amorphous oxide of In and Zn in the atomic ratio 5:1, O atom (bonded to 3 In and 1 Zn; 3.58 Å from the defect) at interstitial H (charge -1; as a hydroxyl; nearest metals Zn at 2.5 Å, In at 2.6 Å, In at 2.8 Å, In at 2.9 Å and In at 2.9 Å)
functional: LAK on r²SCAN geometries
remark: such values missed their lab check; a learned potential made the glass; it may ionize in a larger cell; metals trap two of the electrons, and in HSE06 such forms are almost never as stable as charge +1; includes a lasting rearrangement of the glass
quadrupole coupling C_Q of ¹⁷O: -1.86 MHz

CH₃F(a) → CH₃(a) + F(a) on the Si-terminated (111) face of NiSi₂
functional: RPBE//rev-vdW-DF2
remark: a structure isn't fully relaxed
activation barrier from the adsorbed reactant: 0.81 eV
energy of the transition state relative to the gas-phase reactant: 0.88 eV

the reaction RuO(tmm)* → Ru(tmm)* + O* on Ru(0001), tmm: trimethylenemethane
functional: rev-vdW-DF2
remark: this method puts whole depositions too far uphill
reaction energy (each species adsorbed separately): -0.17 eV

InGaZnO₄ [P2/m, monoclinic], substitutional Pt on the Ga site (Pt_Ga), row-ordered Ga/Zn, charge state 0, S = 1/2, approximate Cs symmetry
functional: DD-PBE0 on HSE06 geometries
net spin on all the Ga atoms: 0.00 electrons
net spin on all the In atoms: 0.00 electrons
net spin on all the O atoms: 0.36 electrons
net spin on all the Pt atoms: 0.61 electrons
net spin on all the Zn atoms: 0.03 electrons

near-interface oxygen vacancy in a-ZrO₂/a-Al₂O₃, a-ZrO₂ side, 5.6 Å from interface 2, site with 3 Zr nearest neighbors
functional: HSE06
remark: one site in one model
net spin moment (charge state 0): 0.00 μB
shortest distance across the vacancy, Zr-Zr (charge state 0): 3.29 Å

interstitial H in amorphous In-Ga oxide (In:Ga = 1:5), charge +1, as a hydroxyl whose O is bonded to Ga at 1.88 Å, Ga at 2.03 Å, with the next O 1.93 Å from H
functional: r²SCAN
remark: a learned potential made the glass; this method's wavenumbers just missed their lab check
harmonic O-H stretch wavenumber: 3688 cm-1
O-H bond length: 0.966 Å
Bader charge of H: 0.60 e

wurtzite AlN co-doped with Zn (16.7% of cation sites) and Zr (16.7% of cation sites), (0001) growth plane, +2% biaxial strain, disorder represented by a single quasi-random Al₃₂Zn₈Zr₈N₄₈ supercell
functional: PBEsol
remark: not checked against measurements
lattice constant a: 3.290 Å
lattice constant c: 4.948 Å

W((CH3)3CN) adsorbed on Si-terminated tetragonal WSi2(112)
functional: optB88-vdW//rev-vdW-DF2
remark: the same calculation in rev-vdW-DF2 missed its lab check
formation energy (against W(s), CH4(g), NH3(g) and H2(g)): 2.20 eV

MoO(NH)* dissociation to MoON* and H* on the Mo/N termination of β-Mo₂N(001)
functional: rev-vdW-DF2
N-H distance in the transition state (breaking bond): 1.54 Å
magnitude of the transition state's imaginary frequency (rigid slab): 1323 cm-1
net Bader charge on the adsorbate in the transition state: -1.14 e
zero-point correction to the forward barrier: -0.17 eV

solid Ga(dmap)2Cl, P1̄ phase, molecular solid, 2 formula units in each primitive cell
functional: PBE0-D4//rev-vdW-DF2
remark: the same calculation in rev-vdW-DF2 missed its lab check on differences between like compounds
static sublimation energy (no vibrations): 102.8 kJ/mol
sublimation enthalpy at 298 K: 98.3 kJ/mol
D4 dispersion part of the static sublimation energy: 102.9 kJ/mol

reaction Al(dmap)(CH3)2* → Al(dmap)(CH3)* + CH3* on Cu(111), dmap: 1-dimethylamino-2-propoxide
functional: harmonic transition-state theory on r²SCAN+rVV10//rev-vdW-DF2
remark: the same calculation in rev-vdW-DF2 missed its lab check on barriers
log10 of the forward rate constant in s⁻¹ (200 °C): 7.9
log10 of the forward rate constant in s⁻¹ (300 °C): 8.6
log10 of the forward rate constant in s⁻¹ (400 °C): 9.1
log10 of the backward rate constant in s⁻¹ (300 °C, per site at unit coverages): 7.6
log10 of the reaction probability per collision from the gas (300 °C): 0.0

gaseous IBr, name: iodine monobromide
functional: ωB97X-D3(BJ)
zero-point energy: 0.018 eV
harmonic wavenumber: 296 cm-1